At the ωB97X-D3(BJ) level, gaseous AsH2(NEtMe) (name: (ethylmethylamino)arsine) shows a shortest center-to-ligand As-H distance of 1.522 Å, a maximum As–H distance (central atom to ligand) of 1.537 Å, a r(As-N) of 1.840 Å, a ∠H–As–H of 92 degrees, a H-As-N bond angle (min.) of 96 degrees and a ∠(H–As–N)_max of 100 degrees.